| Formula | Space group | Theory | Colour CIELAB (L*) | Colour CIELAB (a*) | Colour CIELAB (b*) | Colour CIELAB (C*) |
|---|---|---|---|---|---|---|
| cubic MgMoRu<sub>2</sub> | Fm-3m | r2SCAN | 85 | -1 | -2 | 2 |
| hexagonal BaNi<sub>2</sub>Al<sub>9</sub> | P6/mmm | r2SCAN | 84 | 0.00 | 1 | 1 |
| orthorhombic Sc<sub>2</sub>RhCuGa<sub>4</sub> | Amm2 | r2SCAN | 77 | 4 | 4 | 6 |
| tetragonal BaMgAg<sub>2</sub>In | I-4m2 | r2SCAN | 84 | 7 | 9 | 11 |